Relaxed structures from a DFT study of Ni on Al's site in Al7BN8 (Cm)

They can include metastable forms and reference structures, such as a clean host or a free molecule. Learned potentials proposed many of the starting structures, and made any amorphous part.

A periodic cell (Al41B6N48Ni, charge +1, atomic moments summing to 3.4 μB), relaxed in r2SCAN with forces of up to 0.13 eV/Å left:
96
Lattice="9.7657 0 0.0055 4.8829 -9.1373 0.0027 -0.0177 0 -10.5579" pbc="T T T"
Al 9.75 -6.089 -10.551
N 8.008 -9.134 -10.529
Al 5.004 -6.07 -10.541
N 12.898 -6.088 -10.528
N 8.012 -3.045 -10.531
Al 9.888 -3.049 -10.534
Al 5.006 -0.001 -10.537
N 5.483 -7.649 -9.659
Al 12.247 -7.581 -9.671
Al 7.386 -7.646 -9.636
N 10.372 -7.588 -9.629
Al 2.482 -4.598 -9.646
N 10.369 -4.594 -9.629
N 5.49 -4.537 -9.636
Al 7.371 -4.534 -9.645
Al 7.363 -1.558 -9.646
Al 2.494 -1.49 -9.645
N 5.485 -1.548 -9.634
N 10.378 -1.498 -9.629
Ni 4.93 -7.632 -7.854
Al 9.841 -7.625 -7.851
Al 4.943 -4.569 -7.871
Al 9.828 -4.555 -7.855
Al 9.821 -1.554 -7.866
Al 4.959 -1.515 -7.855
N 7.922 -7.748 -7.793
N 12.755 -7.468 -7.784
N 3.029 -4.696 -7.793
N 7.908 -4.447 -7.794
N 7.917 -1.645 -7.802
N 3.042 -1.395 -7.797
N 5.528 -6.089 -6.979
Al 7.393 -6.102 -6.984
N 10.584 -6.084 -7.009
B 12.206 -6.051 -6.982
N 5.706 -3.055 -7.01
B 7.332 -3.062 -6.983
Al 2.499 -3.038 -6.975
N 10.423 -3.047 -6.989
N 0.864 -0.023 -7.007
B 2.49 0 -7.003
N 5.542 0 -6.992
Al 7.378 -0.018 -6.969
N 12.739 -6.09 -5.399
N 7.862 -3.05 -5.398
N 2.982 -0.001 -5.4
N 12.904 -9.136 -5.251
Al 4.868 -6.096 -5.251
N 8.012 -6.093 -5.256
N 3.137 -3.047 -5.253
Al 5.012 -3.046 -5.251
Al 9.762 -3.048 -5.271
Al 4.884 -0.004 -5.273
Al 9.893 -6.09 -5.249
Al 0.123 0 -5.238
N 5.5 -7.592 -4.353
Al 7.383 -7.583 -4.362
N 10.373 -7.639 -4.352
Al 12.253 -7.649 -4.361
N 5.497 -4.596 -4.354
Al 7.378 -4.602 -4.361
Al 2.494 -4.529 -4.36
N 10.379 -4.545 -4.351
Al 2.498 -1.557 -4.364
N 10.382 -1.551 -4.355
N 5.499 -1.498 -4.354
Al 7.379 -1.494 -4.362
Al 4.956 -7.628 -2.573
Al 9.842 -7.603 -2.571
Al 4.96 -4.554 -2.574
Al 9.841 -4.581 -2.571
Al 4.959 -1.535 -2.575
Al 9.842 -1.514 -2.575
N 12.803 -7.742 -2.518
N 7.924 -7.488 -2.517
N 7.924 -4.698 -2.517
N 3.042 -4.444 -2.519
N 3.041 -1.649 -2.519
N 7.925 -1.396 -2.519
N 5.713 -6.095 -1.734
B 7.345 -6.096 -1.723
N 10.43 -6.092 -1.706
Al 12.27 -6.092 -1.702
B 2.459 -3.043 -1.719
N 5.549 -3.045 -1.713
Al 7.389 -3.046 -1.699
N 10.595 -3.045 -1.733
N 0.666 -0.001 -1.718
Al 2.507 -0.001 -1.702
N 5.712 0.001 -1.736
B 7.339 -0.003 -1.729
N 7.866 -6.095 -0.113
N 2.986 -3.047 -0.119
N 7.868 -0.003 -0.115
Al 4.884 -3.041 0
Al 9.758 -0.026 -0.007

A periodic cell (Al41B6N48Ni, charge +3), relaxed in r2SCAN with forces of up to 0.38 eV/Å left:
96
Lattice="9.7657 0 0.0055 4.8829 -9.1373 0.0027 -0.0177 0 -10.5579" pbc="T T T"
Al 4.99 -6.052 -10.545
N 12.896 -6.097 -10.53
N 8.007 -3.058 -10.538
Al 9.885 -3.063 -10.549
N 3.123 -0.006 -10.53
Al 5.01 -0.014 -10.545
Al 12.243 -7.599 -9.719
Al 2.47 -4.604 -9.652
Al 7.369 -4.541 -9.65
Al 7.349 -1.58 -9.658
Al 2.491 -1.503 -9.657
N 5.485 -7.655 -9.579
Al 7.44 -7.657 -9.625
N 10.38 -7.599 -9.625
N 10.359 -4.604 -9.629
N 5.485 -4.543 -9.636
N 5.471 -1.561 -9.636
N 10.376 -1.514 -9.636
Ni 4.908 -7.663 -7.864
Al 9.864 -7.626 -7.852
Al 4.917 -4.563 -7.893
Al 9.826 -4.555 -7.861
Al 9.797 -1.582 -7.899
Al 4.966 -1.524 -7.862
N 7.95 -7.756 -7.788
N 12.83 -7.478 -7.795
N 3.016 -4.692 -7.779
N 7.891 -4.468 -7.79
N 7.904 -1.674 -7.808
N 3.028 -1.377 -7.794
N 5.725 -9.107 -7.045
B 7.444 -9.114 -7.006
N 5.492 -6.171 -7.035
Al 7.412 -6.126 -6.99
N 10.605 -6.088 -7.009
N 5.694 -3.083 -7.009
B 7.328 -3.078 -6.972
Al 2.491 -3.02 -6.962
N 10.417 -3.039 -6.99
Al 7.383 -0.073 -6.954
N 5.555 -0.003 -7
B 12.208 -5.967 -6.922
N 7.853 -9.134 -5.421
N 12.728 -6.077 -5.397
N 7.851 -3.053 -5.405
N 7.998 -6.1 -5.266
N 3.129 -3.046 -5.251
Al 9.749 -3.048 -5.269
Al 4.89 -0.005 -5.272
N 8.014 0 -5.251
Al 4.986 -9.126 -5.209
Al 4.842 -6.118 -5.235
Al 9.883 -6.095 -5.241
Al 4.999 -3.055 -5.248
Al 7.381 -7.582 -4.351
N 10.36 -7.642 -4.355
Al 12.235 -7.649 -4.357
N 5.493 -4.617 -4.376
Al 7.376 -4.608 -4.364
N 10.364 -4.546 -4.357
Al 2.496 -1.559 -4.363
N 5.487 -1.504 -4.362
Al 7.366 -1.502 -4.357
N 10.378 -1.542 -4.368
N 5.496 -7.593 -4.349
Al 2.478 -4.518 -4.347
Al 4.944 -7.634 -2.566
Al 9.837 -7.609 -2.568
Al 4.952 -4.565 -2.581
Al 9.83 -4.588 -2.574
Al 4.95 -1.542 -2.579
Al 9.838 -1.516 -2.574
N 12.795 -7.75 -2.522
N 7.918 -7.492 -2.515
N 7.91 -4.717 -2.519
N 3.036 -4.445 -2.518
N 3.03 -1.651 -2.521
N 7.921 -1.399 -2.522
N 5.546 -9.134 -1.697
N 5.708 -6.11 -1.725
B 7.344 -6.112 -1.731
N 10.424 -6.096 -1.708
Al 12.264 -6.093 -1.708
B 2.451 -3.053 -1.729
N 5.543 -3.056 -1.724
Al 7.382 -3.058 -1.708
N 10.588 -3.05 -1.744
Al 2.507 -0.004 -1.703
N 5.708 -0.008 -1.741
B 7.331 -0.016 -1.747
N 7.854 -6.112 -0.106
N 2.977 -3.058 -0.118
N 7.863 -0.022 -0.116
Al 9.77 -6.095 0.002
Al 4.873 -3.049 -0.016
Al 9.739 -0.068 -0.007

A periodic cell (Al41B6N48Ni, charge -3), relaxed in r2SCAN with forces of up to 0.32 eV/Å left:
96
Lattice="9.7657 0 0.0055 4.8829 -9.1373 0.0027 -0.0177 0 -10.5579" pbc="T T T"
Al 4.874 -9.11 -10.489
Al 9.907 -9.134 -10.536
Al 5.021 -6.114 -10.515
N 12.904 -6.077 -10.54
N 8.016 -3.058 -10.544
Al 9.895 -3.042 -10.536
N 3.152 -0.008 -10.533
N 5.549 -7.629 -9.727
N 10.398 -7.59 -9.672
N 5.519 -1.552 -9.66
Al 7.355 -7.658 -9.608
Al 12.321 -7.576 -9.599
Al 2.491 -4.601 -9.638
N 10.374 -4.593 -9.643
N 5.488 -4.536 -9.648
Al 7.365 -4.549 -9.642
Al 7.4 -1.556 -9.638
Al 2.504 -1.492 -9.634
N 10.398 -1.519 -9.649
Al 9.947 -7.614 -7.856
Al 4.936 -4.65 -7.857
Al 9.798 -4.511 -7.861
Al 5.021 -1.521 -7.861
Al 9.793 -1.383 -7.87
Ni 4.601 -7.981 -7.77
N 8.011 -7.755 -7.801
N 12.51 -7.314 -7.773
N 3.013 -4.635 -7.808
N 7.902 -4.477 -7.812
N 7.871 -1.748 -7.79
N 3.128 -1.424 -7.827
Al 12.409 -9.077 -7.027
Al 7.334 -6.157 -7.004
N 5.532 -6.111 -7.004
N 10.517 -6.009 -6.992
B 12.143 -6.049 -7.015
N 5.69 -3.077 -7.021
B 7.314 -3.074 -7.027
Al 2.481 -3.003 -7.005
N 10.399 -2.991 -7.026
N 1.035 -0.107 -6.965
B 2.531 -0.005 -7.011
N 5.617 -0.017 -6.996
Al 4.999 -9.077 -5.369
N 7.953 -9.135 -5.351
N 12.721 -6.064 -5.363
N 7.861 -3.066 -5.392
Al 4.861 -6.137 -5.345
N 8.003 -6.102 -5.253
Al 9.868 -6.07 -5.256
Al 4.999 -3.061 -5.276
N 3.118 -3.029 -5.263
Al 9.762 -3.014 -5.304
Al 4.944 -0.001 -5.292
N 7.992 -0.01 -5.216
Al 7.38 -7.598 -4.373
N 10.389 -7.618 -4.354
Al 12.268 -7.635 -4.371
N 5.475 -4.606 -4.364
Al 7.354 -4.613 -4.387
Al 2.492 -4.525 -4.374
N 10.371 -4.518 -4.357
Al 2.486 -1.528 -4.383
N 5.506 -1.52 -4.357
Al 7.383 -1.508 -4.376
N 10.369 -1.516 -4.368
N 5.502 -7.593 -4.346
Al 4.968 -7.634 -2.573
Al 9.842 -7.602 -2.583
Al 4.959 -4.565 -2.589
Al 9.838 -4.569 -2.586
Al 4.955 -1.536 -2.59
Al 9.841 -1.496 -2.592
N 12.81 -7.736 -2.517
N 7.928 -7.494 -2.516
N 7.923 -4.692 -2.532
N 3.04 -4.437 -2.525
N 3.039 -1.646 -2.524
N 7.925 -1.413 -2.525
N 5.71 -0.001 -1.755
Al 7.378 -9.135 -1.679
N 5.717 -6.079 -1.748
B 7.342 -6.095 -1.709
N 10.434 -6.083 -1.727
Al 12.279 -6.093 -1.696
B 2.464 -3.045 -1.722
N 5.546 -3.047 -1.723
Al 7.389 -3.048 -1.707
N 10.593 -3.042 -1.743
N 0.658 -0.011 -1.707
B 7.351 -0.001 -1.713
N 7.867 -0.009 -0.152
N 7.891 -6.085 -0.131
N 2.995 -3.046 -0.134
Al 9.781 -6.099 0.004
Al 4.893 -3.048 0.002

A periodic cell (Al41B6N48Ni, charge -3, atomic moments summing to 1.5 μB), relaxed in r2SCAN with forces of up to 0.38 eV/Å left:
96
Lattice="9.7657 0 0.0055 4.8829 -9.1373 0.0027 -0.0177 0 -10.5579" pbc="T T T"
Al 14.621 -9.122 -10.512
Al 5.004 -6.122 -10.503
Al 9.766 -6.1 -10.544
N 12.887 -6.138 -10.501
Al 4.882 -3.044 -10.543
N 7.999 -3.007 -10.513
Al 9.875 -3.039 -10.517
N 3.154 -0.012 -10.532
Al 5.033 -0.001 -10.539
N 5.561 -7.649 -9.719
N 10.373 -7.591 -9.651
Al 7.377 -7.659 -9.607
Al 2.487 -4.631 -9.626
N 10.367 -4.593 -9.631
N 5.478 -4.545 -9.635
Al 7.36 -4.522 -9.633
N 5.504 -1.55 -9.644
Al 2.497 -1.494 -9.631
N 10.389 -1.513 -9.639
Al 7.407 -1.435 -9.576
Al 12.305 -7.706 -9.54
Ni 4.653 -7.828 -7.914
Al 4.997 -1.521 -7.855
Al 9.793 -1.442 -7.858
N 7.978 -7.761 -7.782
Al 9.916 -7.61 -7.843
N 3.01 -4.621 -7.793
Al 4.932 -4.627 -7.842
N 7.901 -4.498 -7.801
Al 9.796 -4.522 -7.849
N 3.09 -1.41 -7.809
N 12.562 -7.262 -7.701
N 7.896 -1.818 -7.728
Al 12.335 -9.108 -7.168
Al 7.333 -6.152 -6.985
N 5.53 -6.082 -6.973
N 10.515 -6.009 -6.975
B 12.154 -6.004 -6.976
N 5.689 -3.074 -7.005
B 7.331 -3.1 -6.998
Al 2.486 -3.003 -6.983
N 10.41 -3.013 -7
N 0.953 -0.081 -6.97
B 2.481 0 -7.008
N 5.568 -0.014 -6.989
N 7.865 -3.085 -5.368
Al 5.032 -9.122 -5.305
N 12.912 -9.13 -5.328
Al 4.87 -6.099 -5.307
N 12.73 -6.039 -5.347
Al 5.007 -3.055 -5.262
Al 9.761 -3.034 -5.284
N 3.032 0 -5.349
Al 4.914 0.001 -5.287
N 8 -6.099 -5.234
Al 9.866 -6.072 -5.241
N 3.125 -3.033 -5.241
Al 7.379 -7.593 -4.357
N 10.391 -7.626 -4.361
Al 12.275 -7.638 -4.422
Al 7.361 -4.611 -4.351
Al 2.497 -1.538 -4.361
N 5.514 -1.506 -4.363
Al 7.397 -1.487 -4.429
N 5.501 -7.59 -4.35
N 5.483 -4.592 -4.334
Al 2.493 -4.522 -4.34
N 10.374 -4.527 -4.333
N 10.384 -1.543 -4.349
N 12.81 -7.729 -2.573
Al 4.961 -7.633 -2.576
Al 9.847 -7.604 -2.586
Al 4.957 -4.56 -2.562
Al 9.837 -4.576 -2.562
Al 4.963 -1.534 -2.59
Al 9.839 -1.508 -2.581
N 7.927 -1.417 -2.582
N 7.929 -7.49 -2.507
N 7.922 -4.688 -2.5
N 3.038 -4.444 -2.492
N 3.045 -1.655 -2.512
N 5.703 0 -1.769
B 7.362 -0.002 -1.77
N 5.71 -6.087 -1.732
B 7.344 -6.087 -1.688
N 10.436 -6.092 -1.715
Al 12.282 -6.123 -1.674
B 2.466 -3.058 -1.696
N 5.549 -3.04 -1.712
Al 7.392 -3.021 -1.688
N 10.589 -3.047 -1.722
N 0.668 -0.011 -1.721
Al 2.504 -0.001 -1.682
N 7.875 -0.009 -0.29
N 7.889 -6.078 -0.118
N 2.995 -3.06 -0.116

A periodic cell (Al41B6N48Ni, charge -2, atomic moments summing to 1 μB), relaxed in r2SCAN with forces of up to 0.22 eV/Å left:
96
Lattice="9.7657 0 0.0055 4.8829 -9.1373 0.0027 -0.0177 0 -10.5579" pbc="T T T"
Al 4.876 -9.125 -10.518
Al 5.017 -6.112 -10.518
N 12.898 -6.087 -10.536
N 8.014 -3.055 -10.545
Al 9.893 -3.048 -10.535
N 3.146 -0.009 -10.536
Al 5.015 -0.001 -10.539
N 5.544 -7.646 -9.716
N 10.375 -7.589 -9.661
N 5.509 -1.552 -9.652
Al 7.364 -7.66 -9.611
Al 12.275 -7.577 -9.621
Al 2.491 -4.602 -9.64
N 10.373 -4.597 -9.641
N 5.486 -4.541 -9.645
Al 7.363 -4.547 -9.644
Al 7.387 -1.559 -9.648
Al 2.497 -1.494 -9.641
N 10.388 -1.518 -9.647
Ni 4.663 -7.853 -7.908
Al 9.895 -7.615 -7.855
Al 4.939 -4.627 -7.854
Al 9.805 -4.525 -7.861
Al 4.982 -1.52 -7.865
Al 9.823 -1.439 -7.866
N 7.974 -7.757 -7.792
N 12.548 -7.359 -7.771
N 3.013 -4.658 -7.806
N 7.905 -4.457 -7.811
N 7.894 -1.7 -7.799
N 3.087 -1.416 -7.819
B 7.365 -9.135 -7.002
Al 12.32 -9.104 -7.032
N 5.533 -6.081 -6.986
Al 7.335 -6.137 -6.995
B 12.153 -6.06 -7.016
N 10.526 -6.031 -6.998
N 5.698 -3.055 -7.023
B 7.322 -3.058 -7.025
Al 2.489 -3.021 -6.998
N 10.409 -3.013 -7.013
N 0.955 -0.078 -6.968
N 5.57 -0.014 -6.995
N 12.733 -6.073 -5.376
N 7.868 -3.051 -5.396
N 3.032 -0.001 -5.358
Al 5.051 -9.123 -5.292
N 12.925 -9.129 -5.272
Al 4.877 -6.102 -5.319
N 8.011 -6.096 -5.252
Al 9.878 -6.079 -5.255
N 3.134 -3.039 -5.261
Al 5.016 -3.049 -5.272
Al 9.767 -3.032 -5.294
Al 4.911 0.001 -5.285
Al 7.382 -7.586 -4.367
N 10.395 -7.63 -4.357
Al 12.278 -7.637 -4.38
N 5.489 -4.59 -4.352
Al 7.368 -4.604 -4.382
Al 2.5 -4.534 -4.373
N 10.38 -4.531 -4.354
Al 2.503 -1.547 -4.372
N 5.518 -1.502 -4.359
Al 7.399 -1.487 -4.39
N 5.502 -7.586 -4.347
N 10.387 -1.547 -4.348
Al 4.968 -7.631 -2.573
Al 9.849 -7.604 -2.582
Al 4.963 -4.561 -2.58
Al 9.842 -4.575 -2.582
Al 4.967 -1.535 -2.586
Al 9.847 -1.509 -2.578
N 12.812 -7.742 -2.523
N 7.932 -7.494 -2.517
N 7.927 -4.691 -2.53
N 3.044 -4.441 -2.523
N 3.05 -1.65 -2.522
N 7.93 -1.403 -2.533
N 5.718 -6.086 -1.742
B 7.346 -6.096 -1.709
N 10.438 -6.087 -1.723
Al 12.281 -6.096 -1.699
B 2.469 -3.05 -1.72
N 5.552 -3.045 -1.718
Al 7.393 -3.046 -1.711
N 10.598 -3.049 -1.737
N 0.665 -0.01 -1.716
Al 2.503 -0.001 -1.69
N 5.714 0 -1.748
B 7.351 0 -1.715
N 7.884 -6.09 -0.128
N 2.994 -3.05 -0.131
N 7.868 -0.006 -0.142
Al 9.774 -6.096 0
Al 4.892 -3.05 0.003

A periodic cell (Al41B6N48Ni, atomic moments summing to 2.6 μB), relaxed in r2SCAN with forces of up to 0.17 eV/Å left:
96
Lattice="9.7657 0 0.0055 4.8829 -9.1373 0.0027 -0.0177 0 -10.5579" pbc="T T T"
Al 4.999 -6.08 -10.537
N 12.891 -6.088 -10.53
N 8.01 -3.045 -10.531
Al 9.888 -3.048 -10.532
N 3.129 -0.002 -10.533
Al 5.005 0 -10.535
N 5.498 -7.642 -9.676
Al 7.376 -7.65 -9.635
N 10.366 -7.588 -9.634
Al 12.247 -7.577 -9.649
Al 2.483 -4.599 -9.645
N 10.368 -4.595 -9.631
N 5.487 -4.539 -9.636
Al 7.368 -4.535 -9.642
Al 7.368 -1.554 -9.644
Al 2.49 -1.492 -9.644
N 5.489 -1.548 -9.635
N 10.374 -1.5 -9.633
Ni 4.935 -7.628 -7.855
Al 9.838 -7.628 -7.852
Al 4.939 -4.579 -7.863
Al 9.83 -4.557 -7.852
Al 4.956 -1.516 -7.855
Al 9.833 -1.541 -7.859
N 7.92 -7.75 -7.793
N 12.728 -7.463 -7.786
N 3.026 -4.695 -7.801
N 7.913 -4.442 -7.796
N 7.921 -1.637 -7.803
N 3.043 -1.405 -7.801
N 5.547 -6.064 -6.975
Al 7.386 -6.104 -6.979
N 10.576 -6.088 -7.01
B 12.208 -6.093 -7
B 7.332 -3.058 -6.99
Al 2.498 -3.047 -6.981
N 5.707 -3.049 -7.013
N 10.422 -3.049 -6.989
N 0.859 -0.042 -6.994
B 2.466 -0.004 -6.996
N 5.537 -0.004 -6.989
Al 7.376 0.001 -6.975
N 12.741 -6.092 -5.389
N 7.862 -3.047 -5.398
N 2.987 -0.002 -5.391
N 12.906 -9.134 -5.252
Al 4.869 -6.096 -5.269
N 8.019 -6.094 -5.25
Al 9.896 -6.092 -5.251
N 3.136 -3.047 -5.254
Al 5.013 -3.047 -5.255
Al 9.762 -3.047 -5.273
Al 4.882 -0.002 -5.272
Al 5.014 -9.134 -5.247
N 5.499 -7.589 -4.351
Al 7.381 -7.583 -4.361
N 10.38 -7.641 -4.35
Al 12.26 -7.645 -4.36
N 5.498 -4.594 -4.355
Al 7.378 -4.603 -4.365
Al 2.496 -4.538 -4.366
N 10.38 -4.543 -4.352
Al 2.497 -1.556 -4.366
N 10.381 -1.55 -4.351
N 5.502 -1.499 -4.354
Al 7.382 -1.491 -4.365
Al 4.958 -7.626 -2.573
Al 9.841 -7.603 -2.573
Al 4.96 -4.556 -2.577
Al 9.84 -4.579 -2.575
Al 4.96 -1.534 -2.577
Al 9.843 -1.513 -2.575
N 12.806 -7.741 -2.514
N 7.924 -7.489 -2.515
N 7.924 -4.694 -2.518
N 3.042 -4.443 -2.52
N 3.042 -1.65 -2.52
N 7.926 -1.399 -2.518
N 10.595 -9.136 -1.733
B 12.224 -9.136 -1.716
N 5.711 -6.09 -1.735
B 7.341 -6.094 -1.714
N 10.429 -6.09 -1.711
Al 12.269 -6.09 -1.698
B 2.46 -3.048 -1.719
N 5.547 -3.045 -1.713
Al 7.388 -3.046 -1.699
N 10.593 -3.046 -1.732
N 0.666 -0.002 -1.719
Al 2.507 -0.001 -1.7
N 7.869 -6.091 -0.115
N 2.987 -3.047 -0.121
N 7.87 0 -0.115
Al 9.768 -6.091 0.006
Al 4.886 -3.043 0.003
Al 9.766 -0.012 0

A periodic cell (Al41B6N48Ni, charge +2, atomic moments summing to 0.9 μB), relaxed in r2SCAN with forces of up to 0.12 eV/Å left:
96
Lattice="9.7657 0 0.0055 4.8829 -9.1373 0.0027 -0.0177 0 -10.5579" pbc="T T T"
Al 4.986 -6.069 -10.528
Al 9.754 -6.093 -10.544
N 12.889 -6.099 -10.52
N 8.007 -3.071 -10.533
Al 9.882 -3.055 -10.533
Al 4.858 -3.044 -10.548
N 3.131 -0.004 -10.525
Al 5.006 -0.011 -10.536
Al 12.259 -7.663 -9.798
Al 7.362 -1.583 -9.661
N 5.511 -7.67 -9.643
Al 7.437 -7.656 -9.618
N 10.402 -7.593 -9.622
Al 2.463 -4.612 -9.631
N 10.359 -4.598 -9.613
N 5.461 -4.548 -9.609
Al 7.352 -4.548 -9.64
N 5.489 -1.551 -9.628
Al 2.488 -1.491 -9.641
N 10.368 -1.502 -9.629
N 13.04 -7.986 -8.124
Ni 4.966 -7.661 -7.884
Al 9.796 -4.513 -7.857
Al 4.972 -1.51 -7.856
Al 9.81 -1.544 -7.88
N 7.974 -7.734 -7.779
Al 9.901 -7.601 -7.839
Al 4.932 -4.579 -7.845
N 7.892 -4.477 -7.788
N 7.908 -1.753 -7.797
N 3.056 -1.362 -7.789
N 2.999 -4.668 -7.725
N 5.778 -9.134 -7.016
B 7.42 -9.11 -6.989
N 10.469 -9.123 -6.988
N 5.525 -6.151 -6.995
Al 7.403 -6.119 -6.968
N 10.621 -6.014 -6.964
N 5.69 -3.067 -6.999
B 7.332 -3.082 -6.991
N 10.423 -3.018 -6.978
Al 7.41 -0.145 -6.976
Al 2.494 -2.955 -6.946
B 12.081 -5.656 -6.748
N 7.877 -9.117 -5.398
N 12.718 -6.012 -5.398
N 7.855 -3.048 -5.394
Al 9.779 -9.123 -5.265
N 12.908 -9.12 -5.264
Al 9.75 -3.027 -5.259
Al 5.008 -9.105 -5.227
Al 4.864 -6.082 -5.248
N 8.001 -6.083 -5.242
Al 9.861 -6.07 -5.202
N 3.13 -3.016 -5.232
Al 5.007 -3.035 -5.239
N 10.374 -7.621 -4.351
Al 12.241 -7.633 -4.369
N 5.488 -4.591 -4.352
N 5.498 -1.485 -4.355
Al 7.378 -1.491 -4.363
N 10.387 -1.523 -4.363
N 5.488 -7.567 -4.347
Al 7.377 -7.571 -4.344
Al 7.371 -4.591 -4.349
Al 2.48 -4.465 -4.296
N 10.372 -4.52 -4.333
Al 2.503 -1.525 -4.345
Al 4.945 -7.623 -2.568
Al 9.84 -7.603 -2.565
Al 4.96 -4.554 -2.561
Al 9.825 -4.576 -2.555
Al 4.952 -1.534 -2.573
Al 9.841 -1.509 -2.577
N 12.8 -7.725 -2.538
N 7.922 -7.486 -2.508
N 7.911 -4.707 -2.507
N 3.044 -4.429 -2.49
N 3.036 -1.647 -2.502
N 7.923 -1.409 -2.54
N 5.549 -9.131 -1.714
Al 7.39 -9.132 -1.691
N 5.707 -6.1 -1.714
B 7.34 -6.104 -1.711
N 10.426 -6.088 -1.7
Al 12.266 -6.082 -1.704
Al 7.381 -3.053 -1.701
B 2.451 -3.039 -1.701
N 5.541 -3.044 -1.704
N 10.589 -3.039 -1.727
N 5.704 -0.003 -1.741
B 7.335 -0.043 -1.748
N 7.867 -0.061 -0.21
N 7.863 -6.105 -0.101
N 2.978 -3.054 -0.09
Al 9.748 -0.05 -0.019

A periodic cell (Al41B6N48Ni, charge +2, atomic moments summing to 2.5 μB), relaxed in r2SCAN with forces of up to 0.16 eV/Å left:
96
Lattice="9.7657 0 0.0055 4.8829 -9.1373 0.0027 -0.0177 0 -10.5579" pbc="T T T"
Al 4.992 -6.05 -10.552
N 8.012 -9.131 -10.522
Al 9.756 -6.083 -10.546
N 12.89 -6.089 -10.515
N 8.01 -3.065 -10.535
Al 9.884 -3.047 -10.531
Al 5.006 -0.003 -10.536
Al 12.255 -7.643 -9.787
N 5.52 -7.628 -9.682
Al 7.359 -1.586 -9.662
Al 7.435 -7.635 -9.631
N 10.396 -7.585 -9.614
Al 2.463 -4.6 -9.633
N 10.36 -4.591 -9.612
N 5.465 -4.534 -9.621
Al 7.355 -4.54 -9.643
Al 2.485 -1.481 -9.64
N 5.485 -1.544 -9.627
N 10.364 -1.49 -9.621
N 13.058 -8.052 -8.117
Ni 5.048 -7.711 -7.907
Al 4.937 -4.576 -7.855
Al 9.795 -4.521 -7.857
Al 9.806 -1.565 -7.868
Al 4.963 -1.51 -7.855
N 7.952 -7.74 -7.777
Al 9.88 -7.608 -7.836
N 7.892 -4.47 -7.789
N 7.907 -1.757 -7.801
N 3.045 -1.365 -7.786
N 2.997 -4.675 -7.728
B 7.41 -9.121 -6.972
N 10.457 -9.126 -6.985
N 5.523 -6.128 -7.02
Al 7.391 -6.111 -6.973
N 10.617 -6.026 -6.967
N 5.687 -3.062 -7.003
B 7.327 -3.083 -6.991
N 10.419 -3.035 -6.972
Al 7.394 -0.172 -6.955
N 0.881 -0.038 -6.981
Al 2.487 -2.962 -6.944
B 12.074 -5.656 -6.749
N 7.877 -9.121 -5.389
N 12.721 -6.025 -5.408
N 7.854 -3.049 -5.393
Al 9.777 -9.129 -5.258
N 12.902 -9.128 -5.252
Al 4.872 -6.089 -5.272
Al 9.751 -3.036 -5.252
Al 4.999 -9.129 -5.211
N 7.998 -6.084 -5.248
Al 9.859 -6.077 -5.2
N 3.129 -3.023 -5.232
Al 5.006 -3.036 -5.243
N 5.485 -7.575 -4.358
Al 12.24 -7.636 -4.363
N 5.485 -4.595 -4.362
Al 7.367 -4.593 -4.353
N 5.498 -1.491 -4.35
Al 7.375 -1.496 -4.35
Al 7.374 -7.571 -4.348
N 10.374 -7.625 -4.349
Al 2.483 -4.474 -4.297
N 10.375 -4.53 -4.332
Al 2.5 -1.533 -4.34
N 10.384 -1.537 -4.344
Al 4.95 -7.615 -2.573
Al 9.841 -7.6 -2.563
Al 9.829 -4.574 -2.553
Al 4.963 -4.55 -2.572
Al 4.953 -1.531 -2.569
Al 9.843 -1.509 -2.565
N 12.804 -7.723 -2.532
N 7.923 -7.481 -2.512
N 7.916 -4.699 -2.514
N 3.047 -4.428 -2.492
N 3.037 -1.644 -2.501
N 7.925 -1.401 -2.526
N 5.553 -9.124 -1.717
Al 7.393 -9.126 -1.693
N 10.591 -9.135 -1.735
N 5.712 -6.088 -1.731
B 7.345 -6.093 -1.722
N 10.429 -6.087 -1.698
Al 12.267 -6.08 -1.701
Al 7.383 -3.05 -1.701
B 2.453 -3.034 -1.702
N 5.544 -3.041 -1.708
N 10.592 -3.038 -1.722
B 7.337 -0.032 -1.744
N 7.872 -0.052 -0.187
N 7.87 -6.091 -0.108
N 2.977 -3.043 -0.091
Al 4.874 -3.035 0.003
Al 9.756 -0.034 -0.021
